crystal; case; theory; remark; Eth (thermochemical, 0 K) [eV]
gas-phase dissociative electron attachment e⁻ + Si(vinyl)Cl → Si(vinyl) + Cl⁻; -; PBE0-D3(BJ)//ωB97X-D3(BJ); not checked against measurements; 0.94
gas-phase dissociative electron attachment e⁻ + HfCl(NMe2)2 → Hf(NMe2)2 + Cl⁻; -; ωB97M-V//ωB97X-D3(BJ); not checked against measurements; 1.55
dissociative ionization of gaseous Ru(C4H6)(CO) to Ru(C4H6)⁺ + CO + 2e⁻ by electron impact; ligand: butadiene; B2GP-PLYP-D3(BJ)//ωB97X-D3(BJ); not checked against measurements; 8.88
dissociative ionization of gaseous In(SH)3 to In(SH)2⁺ + SH + 2e⁻ by electron impact; -; PBE0-D3(BJ)//ωB97X-D3(BJ); not checked against measurements; 10.18
reaction SiClBrI(g) + e⁻ → SiClBr⁺(g) + I⁻(g) + e⁻; -; B2GP-PLYP-D3(BJ)//ωB97X-D3(BJ); not checked against measurements; 7.88
gas-phase dissociative ionization e⁻ + MoCl3(OMe) → MoCl3⁺ + OCH3 + 2 e⁻; -; PBE0-D3(BJ)//ωB97X-D3(BJ); not checked against measurements; 12.13
the gas-phase ion-pair formation e⁻ + AlMe2(OMe) → AlMe(OMe)⁺ + CH3⁻ + e⁻; -; PBE0-D3(BJ)//ωB97X-D3(BJ); not checked against measurements; 9.92
reaction GaH2Cl(g) + e⁻ → GaH2⁻(g) + Cl(g); -; r2SCAN-D4//ωB97X-D3(BJ); not checked against measurements; 3.43
the gas-phase ion-pair formation e⁻ + CF3CH=CHF → CHFCHCF2⁺ + F⁻ + e⁻; parent molecule: (E)-1,3,3,3-tetrafluoropropene; CCSD(T)//ωB97X-D3(BJ); not checked against measurements; 9.30
gas-phase dissociative ionization e⁻ + HfCl3(NHtBu) → HfCl2(NHtBu)⁺ (rearranged) + Cl + 2 e⁻; -; PBE0-D3(BJ)//ωB97X-D3(BJ); not checked against measurements; 11.63
the gas-phase dissociative electron attachment e⁻ + SnMe3I → SnMe3 + I⁻; -; PBE0-D3(BJ)//ωB97X-D3(BJ); not checked against measurements; 0.11
reaction HfOF2(g) + e⁻ → HfOF⁻(g) + F(g); -; B2GP-PLYP-D3(BJ)//ωB97X-D3(BJ); not checked against measurements; 4.46